Calculated properties

Within PET-OMat-S (machine-learned potential), CoSe [P63/mmc] (at 1.5 GPa) is found to have a wavenumber of the lowest-lying optical phonon at the Brillouin zone centre (negative if imaginary) of 88.59 cm-1.
rhombohedral InSbSe<sub>2</sub>Te [R3m, no. 160] was studied in PET-OMAD-S+D3(BJ) (machine-learned potential), where its wavenumber of the lowest-lying optical phonon at the Brillouin zone centre (negative if imaginary) equals 61.42 cm-1.
β-AlLi [Fd-3m, no. 227] ((001) plane strained biaxially by +1.5%) was studied in PBE, where its wavenumber of the lowest-lying optical phonon at the Brillouin zone centre (negative if imaginary) equals 255.7 cm-1.
monoclinic Al<sub>4</sub>P<sub>3</sub>As [Cm, no. 8] was studied in r2SCAN+D3(BJ), where its wavenumber of the lowest-lying optical phonon at the Brillouin zone centre (negative if imaginary) equals 96.54 cm-1.
Within PET-OMat-S (machine-learned potential), monoclinic Sn<sub>2</sub>In<sub>2</sub>CuAg<sub>3</sub> [Pm, no. 6] is found to have a wavenumber of the lowest-lying optical phonon at the Brillouin zone centre (negative if imaginary) of 37.89 cm-1.
Within PET-MAD-S 1.6 (machine-learned potential), Mg3La [Fm-3m] is found to have a wavenumber of the lowest-lying optical phonon at the Brillouin zone centre (negative if imaginary) of 164.2 cm-1.
tetragonal InSc<sub>2</sub>YN<sub>4</sub> [I4/mmm, no. 139] was studied in PET-MAD-S 1.6 (machine-learned potential), where its wavenumber of the lowest-lying optical phonon at the Brillouin zone centre (negative if imaginary) equals 161.8 cm-1.
tetragonal Hg<sub>2</sub>SSe [P-4m2, no. 115] ([001] axis strained uniaxially by -0.5%) was studied in PBEsol, where its wavenumber of the lowest-lying optical phonon at the Brillouin zone centre (negative if imaginary) equals 19.32 cm-1.
Within PET-OMAD-S (machine-learned potential), tetragonal Bi [I4<sub>1</sub>/amd, no. 141] is found to have a wavenumber of the lowest-lying optical phonon at the Brillouin zone centre (negative if imaginary) of 29.44 cm-1.
Within optB88-vdW, 1T-TiSe2 [P-3m1] (at 4.5 GPa) is found to have a wavenumber of the lowest-lying optical phonon at the Brillouin zone centre (negative if imaginary) of 144.5 cm-1.
Within PBE+D3(BJ), tetragonal AlCuO<sub>2</sub> [P4/mmm, no. 123] is found to have a wavenumber of the lowest-lying optical phonon at the Brillouin zone centre (negative if imaginary) of -337.2 cm-1.
Within MACE-MPA-0 (machine-learned potential), orthorhombic TaBiY<sub>2</sub>O<sub>7</sub> [Imma, no. 74] is found to have a wavenumber of the lowest-lying optical phonon at the Brillouin zone centre (negative if imaginary) of -96.00 cm-1.
tetragonal Nb<sub>2</sub>SnBa<sub>3</sub>O<sub>9</sub> [P4/mmm, no. 123] was studied in MACE-MPA-0 (machine-learned potential), where its wavenumber of the lowest-lying optical phonon at the Brillouin zone centre (negative if imaginary) equals 62.28 cm-1.
cubic SiGe<sub>7</sub> [P-43m, no. 215] ((110) plane strained biaxially by +1%) was studied in GFN1-xTB (tight binding), where its wavenumber of the lowest-lying optical phonon at the Brillouin zone centre (negative if imaginary) equals 62.22 cm-1.
Within SevenNet-l3i5 (machine-learned potential), rhombohedral TaNa<sub>2</sub>SbO<sub>6</sub> [R-3, no. 148] is found to have a wavenumber of the lowest-lying optical phonon at the Brillouin zone centre (negative if imaginary) of 73.82 cm-1.
CaCd2As2 [P-3m1] was studied in PET-OMAD-S (machine-learned potential), where its wavenumber of the lowest-lying optical phonon at the Brillouin zone centre (negative if imaginary) equals 64.95 cm-1.